Simulation summary

melt-quenched amorphous zinc germanium tungsten gallium oxide (Ge/(Zn+Ge+W+Ga) = 0.29, W/(Zn+Ge+W+Ga) = 0.2, Ga/(Zn+Ge+W+Ga) = 0.09) / r2SCAN+rVV10 (remark: a learned potential made the glass) / mean Born charge of Ga: 3.22 e / mean Born charge of Ge: 3.55 e / mean Born charge of O: -1.89 e / mean Born charge of W: 5.06 e / mean Born charge of Zn: 2.28 e
melt-quenched amorphous Ge–Te–Se (30 at.% Ge, 34 at.% Te and 36 at.% Se) / r2SCAN+rVV10 (remark: a learned potential made the glass; this method failed its lab check; its conductivities tend to be low) / Allen–Feldman thermal conductivity κ<sub>AF</sub> at 300 K: 0.131 W/m-K / thermal diffusivity D at T = 300 K: 0.107 mm²/s
amorphous Si38Ca35B27 oxynitride with 19% N / r2SCAN+rVV10 (remark: a learned potential made the glass) / isochoric specific heat capacity from harmonic phonons at 500 K: 0.965 J/(g K) / isochoric specific heat capacity from harmonic phonons at 600 K: 1.02 J/(g K)
melt-quenched amorphous gallium indium germanium tin oxide (In/(Ga+In+Ge+Sn) = 0.31, Ge/(Ga+In+Ge+Sn) = 0.15, Sn/(Ga+In+Ge+Sn) = 0.13) / r2SCAN+rVV10 (remark: a learned potential made the glass; this method failed its lab check; its conductivities tend to be low) / AF thermal conductivity at 600 K: 0.904 W/m-K